| Formula | Case | Theory | Ti 3d weight in the excess-electron MO of the relaxed anion [%] | O 2p weight in the excess-electron MO of the relaxed anion [%] | Fraction of the excess-electron orbital not spanned by the occupied free-atom shells at the anion equilibrium geometry [%] | Excess-electron orbital RMS radius (optimised anion) [Å] |
|---|---|---|---|---|---|---|
| gaseous Ti(tBu)(OMe)3 | name: (tert-butyl)trimethoxotitanium | ωB97M-V//ωB97X-D3(BJ) | 84 | 5 | 7 | 1.2 |